Calculated properties

PBEsol+D3 run on CaAlGaTe4 (#40) (remark: doubtful: it includes the strain energy of another functional's geometry) finished: energy of mixing from CaAl2Te4 and CaGa2Te4 in the Cccm structure = 1.094 meV/atom